| Formula | Space group | Theory | Remark | Net magnetic moment [μB/atom] |
|---|---|---|---|---|
| rhombohedral Mn3Cr5Fe3Si5 | R3m | OFR2 | doubtful: the run may have ended in a false, metastable or unconverged electronic or spin state | 0.79 |